DFT results

r²SCAN gives S4 Sc5 Si1 (I4/m, No. 87) an EPC constant λ of 0.36, a share of the total EPC constant due to the three lowest-frequency phonon branches of 13 %, a T_c of 0.18 K, a T_c (anisotropic) of 0.22 K, a T_c^McMillan of 0.20 K and an Allen-Dynes superconducting critical temperature of 0.20 K.
PBEsol+SOC gives TaN (P-62m) an EPC constant λ of 0.12, a share of the total EPC constant due to the three lowest-frequency phonon branches of 26 %, a T_c of 0.00 K, a T_c (anisotropic) of 0.00 K, a phonon-enhanced Sommerfeld coefficient of 0.48 mJ/(K² mol of formula units) and a spin-summed Fermi-level DOS of 0.09 per eV per atom. Experimentally, TaN (P-62m) has a superconducting temperature of 1.8 K (ε, hexagonal).
r²SCAN gives B3 Mo3 Ni1 (Cmcm, No. 63) an EPC constant λ of 0.35, a share of the total EPC constant due to the three lowest-frequency phonon branches of 9 %, a T_c of 0.18 K, a T_c (anisotropic) of 0.22 K, a T_c^McMillan of 0.20 K and an Allen-Dynes superconducting critical temperature of 0.21 K.
r²SCAN predicts that As2 Cu1 Tm1 (P4/nmm, No. 129) has an EPC constant λ of 0.45, a share of the total EPC constant due to the three lowest-frequency phonon branches of 22 %, a critical temperature for superconductivity with the 4f electrons treated as nonmagnetic of 0.48 K, a superconducting transition temperature from an anisotropic calculation without 4f moments of 4.7 K, a McMillan T_c neglecting 4f magnetic moments of 0.55 K and an Allen–Dynes T_c neglecting 4f magnetic moments of 0.56 K.
PBEsol+SOC gives MgZn2-type ScRe2 an EPC constant λ of 0.51, a share of the total EPC constant due to the three lowest-frequency phonon branches of 8 %, a T_c of 1.6 K, a T_c (anisotropic) of 1.8 K, a T_c^McMillan of 1.7 K and an Allen-Dynes superconducting critical temperature of 1.8 K. As measured, it has a superconducting temperature of 4.2 K (MgZn2 type).
r²SCAN predicts that Ag2Au3 (I4/mmm) has an EPC constant λ of 0.20, a share of the total EPC constant due to the three lowest-frequency phonon branches of 29 %, a T_c of 0.00 K, a T_c (anisotropic) of 0.00 K, a phonon-enhanced Sommerfeld coefficient of 3.7 mJ/(K² mol of formula units) and a spin-summed Fermi-level DOS of 0.26 per eV per atom.
PBEsol gives Fe1 Ni3 (C2/m, No. 12) an electron-phonon coupling strength in the minority spin channel of 0.52 and a λ_tr (minority spin) of 0.55.
r²SCAN predicts that Cu4 In2 Sc1 Ti1 (P4/mmm, No. 123) has an EPC constant λ of 0.20, a share of the total EPC constant due to the three lowest-frequency phonon branches of 28 %, a T_c of 0.00 K, a T_c (anisotropic) of 0.00 K, a phonon-enhanced Sommerfeld coefficient of 6.1 mJ/(K² mol of formula units) and a spin-summed Fermi-level DOS of 0.27 per eV per atom.
r²SCAN predicts that Sc4As3Se (Cmmm) has an EPC constant λ of 0.18, a share of the total EPC constant due to the three lowest-frequency phonon branches of 9 %, a T_c of 0.00 K, a T_c (anisotropic) of 0.00 K, a phonon-enhanced Sommerfeld coefficient of 5.4 mJ/(K² mol of formula units) and a spin-summed Fermi-level DOS of 0.24 per eV per atom.
r²SCAN predicts that FeB-type YNi (Pnma, No. 62) has an EPC constant λ of 0.37, a share of the total EPC constant due to the three lowest-frequency phonon branches of 31 %, a T_c of 0.12 K, a T_c (anisotropic) of 0.13 K, a T_c^McMillan of 0.15 K and an Allen-Dynes superconducting critical temperature of 0.15 K.
PBEsol+SOC gives YTiPt6 (P4/mmm) an EPC constant λ of 0.17, a share of the total EPC constant due to the three lowest-frequency phonon branches of 25 %, a T_c of 0.00 K, a T_c (anisotropic) of 0.00 K, a phonon-enhanced Sommerfeld coefficient of 9.9 mJ/(K² mol of formula units) and a spin-summed Fermi-level DOS of 0.45 per eV per atom.
r²SCAN predicts that Mg6Cu16Si7-type Zr6Ni16Ge7 has an EPC constant λ of 0.24, a share of the total EPC constant due to the three lowest-frequency phonon branches of 4 %, a T_c of 0.00 K, a T_c (anisotropic) of 0.00 K, a phonon-enhanced Sommerfeld coefficient of 42 mJ/(K² mol of formula units) and a spin-summed Fermi-level DOS of 0.50 per eV per atom.